| Crystal | Space group | Method | Result |
|---|---|---|---|
| ZnZr | P$\bar{3}$m1, trigonal | DFT (PBEsol) | resistivity times mean free path, ρλ (in the basal plane) 9.984 10⁻¹⁶ Ω m²; resistivity times mean free path, ρλ (along c) 16.11 10⁻¹⁶ Ω m² |
| SrPtCuZn | R3m, rhombohedral | DFT (PBEsol) | resistivity times mean free path, ρλ (in the basal plane) 12.34 10⁻¹⁶ Ω m²; resistivity times mean free path, ρλ (along c) 39.03 10⁻¹⁶ Ω m²; Poisson's ratio (Hill average) 0.310; longitudinal speed of sound in a polycrystal 3.535 km/s; transverse speed of sound in a polycrystal 1.857 km/s; elastic Debye temperature 224.3 K |
| Sc$_2$InO | R$\bar{3}$m, rhombohedral | r2SCAN meta-GGA | resistivity times mean free path, ρλ (in the basal plane) 14.55 10⁻¹⁶ Ω m²; resistivity times mean free path, ρλ (along c) 64.18 10⁻¹⁶ Ω m² |
| NbCu | P6$_3$/mmc, hexagonal | DFT (PBEsol) | resistivity times mean free path, ρλ (in the basal plane) 22.26 10⁻¹⁶ Ω m²; resistivity times mean free path, ρλ (along c) 24.97 10⁻¹⁶ Ω m² |